{"compound": "a-In–Ga–Zn–O with cation ratio In:Ga:Zn = 3:1:2", "system": "O atom (of a hydroxyl; neighbours In at 2.20 Å (which has 6 O), In at 2.23 Å (6 O), In at 2.27 Å (5 O); H at 0.999 Å; 1.0 Å from the defect) at interstitial H (charge +1; as a hydroxyl; nearest metals In at 2.6 Å, In at 2.6 Å, In at 2.7 Å, Ga at 2.8 Å and Ga at 2.9 Å)", "method": "HSE06 on r2SCAN geometries", "remark": "such values missed their lab check; a learned potential made the glass", "¹⁷O NMR quadrupolar coupling parameter C_Q [MHz]": -4.23, "asymmetry parameter of the nuclear quadrupole interaction": 0.67}
{"compound": "zinc blende boron phosphide", "space_group": "No. 216", "system": "point defect Si_B, q = +1, defect density 1×10²⁰ cm⁻³, without phonon-carrier scattering", "method": "HSE06 (partly with r2SCAN force constants) + T-matrix and Boltzmann transport", "remark": "the same calculation in r2SCAN missed its lab check on dopants that give free carriers", "average phonon-defect scattering rate at 1.5 THz due to force-constant changes only [ns⁻¹]": 0.010, "average phonon-defect scattering rate at 2 THz due to force-constant changes only [ns⁻¹]": 0.033, "average phonon-defect scattering rate at 3 THz due to force-constant changes only [ns⁻¹]": 0.18, "average phonon-defect scattering rate at 4 THz due to force-constant changes only [ns⁻¹]": 0.68, "average phonon-defect scattering rate at 6 THz due to force-constant changes only [ns⁻¹]": 6.9, "average phonon-defect scattering rate at 8 THz due to force-constant changes only [ns⁻¹]": 50}
{"compound": "clean (001)-oriented monoclinic HfO₂ surface", "system": "Cl atom (bonded to 2 Hf of the surface) of reacted TiCl4 (split into Cl3Ti (on Hf and O) and Cl (on Hf)), adsorbed at an areal density of 0.95/nm²", "method": "PBEsol ΔSCF on r2SCAN+rVV10 geometries", "remark": "not checked against measurements; the surface is metastable, as it has a lower form; other products may be lower", "Cl 2p3/2 CLS vs. Ti-bonded Cl in gas-phase TiCl₄ [eV]": -2.24}
{"compound": "scandium monosilicide", "space_group": "No. 63", "system": "off-stoichiometric, +0.2 at.% Si", "method": "r2SCAN + transition-state theory with r2SCAN vibrations", "remark": "this method missed its lab check on diffusion in compounds; a lower path may exist", "activation energy for net-transport (non-tracer) diffusion of whole formula units along the a axis at 300 °C [eV]": 2.87, "log10 D_a of whole formula units (D_a in cm²/s, net transport along a, not tracer) at 100 °C": -42.0, "log10 D_a of whole formula units (D_a in cm²/s, net transport along a, not tracer) at 300 °C": -28.5, "log10 D_a of whole formula units (D_a in cm²/s, net transport along a, not tracer) at 400 °C": -24.7, "pre-exponential factor of the net-transport (non-tracer) diffusion coefficient of whole formula units along the a axis [cm²/s]": 0.0006, "activation volume for net-transport (non-tracer) diffusion of whole formula units along the a axis [atomic volumes]": 1.24}
{"compound": "La-doped layered hexagonal Al₀.₆₇Sc₀.₃₃N (16.7% of cation sites, layers held flat)", "system": "Al₂₄Sc₁₆La₈N₄₈ SQS supercell, one configuration, coherent with wurtzite (0001) at +1% biaxial strain", "method": "r2SCAN+rVV10", "effective number of nearest neighbors of N": 3.3, "mean N bond length [Å]": 1.972}
{"compound": "beta-gallia", "system": "K interstitial migration, path: the lowest for long-range travel along one line, charge +1", "method": "r2SCAN", "remark": "a rival form or path lies close; not checked against measurements", "migration volume (positive if pressure raises the barrier) [Å^3]": -0.2, "strain derivative of the migration barrier for biaxial strain in the (001) plane (tensile positive) [meV/%]": -228, "strain derivative of the migration barrier for uniaxial stress along [100] (tensile strain positive) [meV/%]": -89}
{"compound": "a shorted capacitor of wurtzite AlN (0001) between WSi2(110) electrodes", "system": "8 cation planes thick, tetragonal WSi2 strained to fit the film, abrupt single-domain model", "method": "r2SCAN+rVV10", "remark": "not checked against measurements; an electrode reconstructed", "zero-field surface-normal polarization of the local structure at mid-thickness (layered hexagonal P6₃/mmc phase taken as P = 0) [μC cm⁻²]": 136.0, "D-field in the middle of the film [μC cm⁻²]": 136.8, "out-of-plane strain at the film center relative to bulk with the same in-plane lattice parameters [%]": 0.1}
{"compound": "calcium disilicide", "space_group": "No. 166", "system": "hop of a host Si atom into an adjacent Si vacancy, 3.87 Å hop between symmetry-equivalent Si sites (Wyckoff 6c, shortest bond Si–Si 2.38 Å), jump vector (0, 1, 0) in fractional coordinates", "method": "r2SCAN", "remark": "not checked against measurements; may depend on the cell's size", "saddle-point energy relative to the initial state [eV]": 2.50}
{"compound": "In4AsP3", "space_group": "P-43m", "system": "interstitial Ru, an ordered alloy", "method": "DD-RSH-CAM", "remark": "a lower state may be missing; less sure for a partly filled d or f shell; this method missed its lab check", "charge-state transition level (+1/0) referenced to the VBM [eV]": 0.94, "charge-state transition level (+1/0) under the CBM [eV]": 0.23}
{"compound": "fluorine substituting for oxygen in amorphous indium gallium oxide with In:Ga = 1:1", "system": "O site originally coordinated by two Ga at 1.84 and 1.86 Å and one In at 2.08 Å", "method": "HSE06", "remark": "a learned potential made the glass; not checked against measurements; one site in one model; includes a lasting rearrangement of the glass", "charge-state transition level (+1/-1) under the CBM [eV]": -1.27}
{"compound": "the gas-phase dissociative ionization e⁻ + YO(OH) → Y(OH) + O⁺ + 2 e⁻", "method": "CCSD(T)//ωB97X-D3(BJ)", "remark": "not checked against measurements", "thermochemical threshold E_th(0 K) [eV]": 19.47}
{"compound": "reaction TiCpCl3* + Si* → TiCpCl2* + SiCl* on Si-terminated C49-TiSi2(021) (axes a < c < b)", "method": "optB88-vdW//rev-vdW-DF2", "remark": "the same calculation in rev-vdW-DF2 missed its lab check; a lower path, on which other bonds change too, may exist; the barrier may be too low, as DFT didn't follow the whole path", "energy barrier measured from the isolated adsorbed reactants [eV]": 0.33}
{"compound": "the gas-phase dissociative electron attachment e⁻ + SeO2Cl2 → SeOCl2 + O⁻", "method": "CCSD(T)//ωB97X-D3(BJ)", "remark": "not checked against measurements", "thermochemical threshold E_th(0 K) [eV]": 0.90}
{"compound": "a-In–Ga–Zn–O with cation ratio In:Ga:Zn = 3:1:1", "system": "H atom (of a hydroxyl; nearest O at 0.969 and 2.37 Å; its O has In at 2.14 Å (which has 6 O), In at 2.34 Å (6 O), In at 2.43 Å (5 O)) at interstitial H (charge +1; as a hydroxyl; nearest metals In at 2.5 Å, In at 2.8 Å, In at 2.9 Å, In at 3.1 Å and In at 3.1 Å)", "method": "LAK on r2SCAN geometries", "remark": "such values missed their lab check, which had only other elements; a learned potential made the glass", "²H quadrupole coupling constant C_Q [MHz]": 0.292, "asymmetry parameter of the nuclear quadrupole interaction": 0.04}
{"compound": "gaseous butylamine (BuNH2)", "system": "C atom (bonded to 2 H, N and C), free molecule", "method": "HSE06 ΔSCF on r2SCAN+rVV10 geometries", "C 1s ionization potential (IP, relative to vacuum, aligned to one experimental line) [eV]": 291.29, "C 1s chemical shift referenced to the carbon atom bonded to 4 H in the free CH₄ molecule [eV]": 0.45}
{"compound": "gas-phase ion-pair formation e⁻ + HfCp2(NH2)2 → HfCp(NH2)2⁺ + Cp⁻ + e⁻", "method": "r2SCAN-D4//ωB97X-D3(BJ)", "remark": "not checked against measurements", "thermochemical threshold E_th(0 K) [eV]": 7.65}